First-principles data

With r²SCAN, we obtain for Pt8Ag (P-31m) a mean atomic volume of 15 A^3/atom.